| crystal | symmetry | system | functional | Seebeck coefficient at 600 K (doping 1e+18 per cm³) [μV/K] | Seebeck coefficient at 600 K (doping 1e+19 per cm³) [μV/K] | Seebeck coefficient at 600 K (doping 1e+20 per cm³) [μV/K] |
|---|---|---|---|---|---|---|
| La₂SnO₅ | Pnma, orthorhombic | electron transport | r2SCAN + SOC | -492 | -296 | -122 |